According to r2SCAN+U, AgCrMo2O8 [No. 164] has a density of 4.54 g/cm^3.